Calculated properties

[r²SCAN+rVV10] wurtzite AlN doped with 50% Sc on the cation sites, uniform switching path through layered-hexagonal, (0001) film, ε_biax = -3%, one quasirandom Al24Sc24N48 cell: spontaneous polarization (half the charge switched along c) = 110.0 μC/cm², mean travel of the anions relative to the cations = 1.094 Å, effective charge of an anion over its travel = -2.99 e
[DFT (PBEsol)] a-SiO2 (4.1 OH/nm²), band of the Si-H stretch of SiH3 bonded to O (the higher in wavenumber of 2 such; 2 modes per cell) at the reacting site after the step O-H* + SiH3(NiPr2) → O-SiH3* + HNiPr2, cell covering 1.5 square nanometres (remark: not checked against measurements; one small patch, and a learned potential made the glass; the product may have lower forms; rough, from few k-points): infrared intensity (per cell, summed over both in-plane directions) = 76 km/mol